Simulation summary

[r2SCAN+rVV10 + harmonic transition-state theory on rescaled r2SCAN geometries and vibrations] Cu in Fm-3m, He migration by the interstitial mechanism, under 1 bar of He, as if the solution stayed dilute and no compound formed (remark: not checked against measurements; rough, as the barrier is comparable to kT): log10 permeability in atoms/(m·s) at 100 °C = -42.6, log10 permeability in atoms/(m·s) at 400 °C = -16.2, log10 permeability in atoms/(m·s) at 800 °C = -3.9
[RPBE + harmonic transition-state theory on rescaled r2SCAN geometries and vibrations] W in Pm-3n, F migration by the interstitial mechanism, under 1 bar of F2, as if the solution stayed dilute and no compound formed (remark: not checked against measurements): log10 permeability in atoms/(m·s) at 100 °C = -23.8, log10 permeability in atoms/(m·s) at 400 °C = -5.4, log10 permeability in atoms/(m·s) at 800 °C = 3.2